DFT results

Within r2SCAN+rVV10, one Ar atom in amorphous Al2SiO5 (at one cell's lowest site, centred 2.91 Å from the nearest atom of the undisturbed glass, closest contact Ar to O 3.00 Å) (remark: not checked against measurements; a learned potential made the glass; bonds of the glass change) is found to have a solution energy (from the free gas, negative if bound) of -0.23 eV and a zero-point correction to the solution energy of 0.01 eV.
wurtzite ZnO with Mg on 50% of the cation sites (stress-free, one quasi-random Zn24Mg24O48 cell, uniform polarization reversal through the layered hexagonal structure) was studied in HSE06 on r2SCAN+rVV10 geometries (remark: not checked against measurements), where its switching barrier equals 45.4 meV per formula unit.
Within r2SCAN+rVV10, GaEt3 adsorbed on Si(100)-(2×1), with one H on each dimer atom (molecular adsorbate, areal density 0.85 nm⁻²) is found to have a net Bader charge on the adsorbate of -0.05 e and a vacuum level shift on adsorption of 0.09 eV.
Within hybrid DFT (HSE06), wurtzite GaN with Li on 12.5% of the cation sites and Hf on 25% of the cation sites (stress-free, one quasi-random Ga30Hf12Li6N48 cell) (remark: not checked against measurements) is found to have an electromechanical coupling kt² of 23.8 %.
2H-WS2 (space group P63/mmc) with Ta replacing 3.12% of the W atoms (5.7×10²⁰ cm⁻³) (layered bulk crystal, periodic neutral dopants, pristine r2SCAN+rVV10 cell, no SOC) was studied in r2SCAN on r2SCAN+rVV10 geometries (remark: not checked against measurements), where its Fermi level below the valence band edge (undoped host with as many holes in jellium) equals 0.356 eV.
The antiphase domain boundary on (110) in CdTe (F-43m, cubic) (after in-plane rigid-body translation from the ideal structure, 3% tensile strain normal to the plane, including work against the constant stress) was studied in PBEsol on r2SCAN geometries (remark: not checked against measurements), where its fault energy equals 868 mJ/m².
L11 PtCu (R-3m) (r2SCAN structure) was studied in hybrid DFT (HSE06), where its mean Fermi velocity equals 10.8 ×10⁵ m/s.
Within ωB97M(2)//PBE0-D3(BJ), the gas-phase reaction SnH3(SMe) → SnH2 + MeSH (remark: not checked against measurements) is found to have an activation enthalpy at 298 K (one step) of 183.5 kJ/mol.
the gas-phase reaction RuF6 → RuF5 + F was studied in a collision-limit estimate on CCSD(T)//PBE0-D3(BJ) (remark: not checked against measurements), where its log10 of an upper bound on the high-pressure rate constant in s⁻¹ (200 °C) equals 0.7, its log10 of an upper bound on the high-pressure rate constant in s⁻¹ (300 °C) equals 3.6 and its log10 of an upper bound on the high-pressure rate constant in s⁻¹ (400 °C) equals 5.7.
The reaction Ge-S + HF → Ge-F + H-S of one molecule with one Ge-S bond in glassy GeS2 (representative scissile bond of 2.23 Å, attacked Ge center 4-fold coordinated by S, departing S 2-fold by Ge with a bond angle of 109°) was studied in transition-state theory on r2SCAN+rVV10 (remark: not checked against measurements; a learned potential made the glass; no tunnelling or back reaction), where its log10 of the prefactor in s⁻¹ (including the zero-point term, 900 °C) equals 12.9.
Within ωB97M-V/SMD//B3LYP-D4, the first intermediate in the aqueous cleavage of the Sn-O bond of Sn(OH)3-OSn(OH)3 (a cluster model of SnO2) by two HF (3 further explicit waters, etchant at 1 mol/L, its parts already together, a path on which the metal first binds the new group; at this point: with the bond whole and a new group other than water on the metal) is found to have a Sn-O Wiberg bond order (bond to the leaving group) of 0.42, an intrinsic atomic orbital charge on the central Sn of 2.02 e, an intrinsic atomic orbital charge on the leaving O of -0.85 e and a Sn-F Wiberg bond order (new bond) of 0.48.
A C atom (in C5H16NSi2; bonded to 3 H and Si; one of 5 alike) of reacted SiMe3(NHSiMe3) (split into C5H16NSi2 (on W) and CH3 (on W)) on adsorbate-free W(110) (surface coverage 0.88 nm⁻²) was studied in r2SCAN ΔSCF on r2SCAN+rVV10 geometries (remark: not checked against measurements; other products may be lower), where its core-level C 1s binding-energy shift (relative to C bonded to 3 H and Si in gaseous SiMe3(NHSiMe3), after adding the adsorbate-free surface's work function) equals -0.81 eV, its initial-state part of the C 1s shift (relative to C bonded to 3 H and Si in gaseous SiMe3(NHSiMe3), after adding the adsorbate-free surface's work function) equals 1.55 eV and its final-state (screening) part of the C 1s shift (relative to C bonded to 3 H and Si in gaseous SiMe3(NHSiMe3), after adding the adsorbate-free surface's work function) equals -2.36 eV.
Within r2SCAN+rVV10, tetragonal (P42/nmc) HfO2 with Al on 12.5% of the cation sites and compensating vacancies on 3.12% of the O sites (clamped to the polar phase's (001) plane at +2% biaxial strain, in its own lowest orientation, one quasi-random Hf28Al4O62 cell) (remark: the tetragonal cell is distorted, and is tetragonal only on average) is found to have an effective coordination number of Al of 4.2, a mean bond length of Al of 1.806 Å, an effective coordination number of Hf of 6.2, a mean bond length of Hf of 2.122 Å, an effective coordination number of O of 2.9 and a mean bond length of O of 2.069 Å.
the GeH3⁺ + CF3 + 2e⁻ channel in electron ionization of gas-phase GeH3(CF3) was studied in r2SCAN-D4//ωB97X-D3(BJ) (remark: not checked against measurements), where its thermochemical threshold energy at 0 K equals 11.17 eV.
the fourth transition state in the aqueous cleavage of the Si-O bond of Si(OH)3-OB(OH)3⁻ (a cluster model of borosilicate glass) by HF with H3O⁺ (3 further explicit waters, etchant at 1 mol/L, its parts already together, associative path; at this point: H transfer) was studied in B3LYP-D4/C-PCM, where its Si-O distance (bond to the leaving group) equals 1.869 Å and its magnitude of the imaginary frequency equals 327 cm-1.
the gas-phase dissociative ionization e⁻ + SnCl3(OtBu) → SnCl2(OtBu)⁺ + Cl + 2 e⁻ was studied in B2GP-PLYP-D3(BJ)//ωB97X-D3(BJ) (remark: not checked against measurements), where its thermochemical threshold energy at 0 K equals 11.51 eV.